1. NaBiS2 in R-3m, no. 166, biaxial ε_∥ = -0.8%, (0001) plane: PBEsol lowest optical phonon at the zone centre (negative if imaginary) 95.69 cm⁻¹, mean electronic relative permittivity 8.606, long-wavelength refractive index (mean over directions) 2.934
2. Ag6Cl5I in Cmmm: PBE calculated smallest direct gap 2.378 eV
3. SiSn in R-3m: PBEsol density of states within about 0.2 eV of the Fermi level 0.269 states/eV per atom, mean Fermi velocity 4.506 10⁵ m/s, shear modulus (Hill average) 20.33 GPa, Young's modulus (Hill average) 54.11 GPa, elastic constant C11 70.10 GPa, elastic constant C12 37.69 GPa
4. HfTiO4 in P-4m2, no. 115: HSE06 calculated smallest direct gap 3.924 eV
5. HfS2, ultrathin sheet, with the lattice vectors of PtS2: r2SCAN lowest optical phonon at the zone centre (negative if imaginary) 161.1 cm⁻¹
6. LiSbOSe in R3m, no. 160, with the lattice vectors of LiSbOS: PBEsol hole mass (harmonic mean over directions) 0.520 m_e
7. MoSn2Se6 in C2/m, no. 12: PET-OMat-S (machine-learned potential) (remark: not the ground state; doubtful: it includes the strain energy of another functional's geometry) formation energy -0.30 eV/atom
8. Sc4Ga3AlN8 in Pm, no. 6: PBE density 4.238 g/cm³, mean distance to the nearest neighbour 1.990 Å, lattice constant a 5.945 Å, lattice constant b 3.368 Å, lattice constant c 10.33 Å, β of the conventional cell 90.06 °